Computed values

Formula, System, Functional, Remark, Result
"Sn(NMe2)4 adsorbed on Si(100)-(2×1), with one F on each dimer atom", "molecular adsorption, coverage 0.85 nm⁻²", r²SCAN+rVV10, "at best metastable, as a reacted form is lower in r2SCAN+rVV10", shortest bond from adsorbate N to surface Si 1.91 Å; largest change in Sn-N bond length on adsorption 0.260 Å; largest change in C-N bond length on adsorption 0.043 Å
SiFN(CH₃)₂/CoSi₂(110) with mixed Co/Si termination, -, rev-vdW-DF2, the surface itself rearranges, shortest bond from adsorbate N to surface Si 1.95 Å; shortest bond from adsorbate Si to surface Co 2.16 Å; shortest bond from adsorbate Si to surface Si 2.40 Å; longest C-N bond length within the adsorbate 1.50 Å; N-Si bond length within the adsorbate 1.93 Å; Si-F bond length within the adsorbate 1.64 Å